Calculated properties

ZnO [P63mc], wurtzite structure, in shear on (10-10) along [-12-10], other stresses relaxed by r²SCAN => Zn-O bond length (most elongated bond of this type) under a shear strain of 0% 1.973 Å, Zn-O bond length (most elongated bond of this type) under a shear strain of 1.4% 1.973 Å, Zn-O bond length (most elongated bond of this type) under a shear strain of 3.5% 1.974 Å, Zn-O bond length (most elongated bond of this type) under a shear strain of 7% 1.974 Å, Zn-O bond length (most elongated bond of this type) under a shear strain of 10.5% 1.976 Å, Zn-O bond length (most elongated bond of this type) under a shear strain of 14% 1.978 Å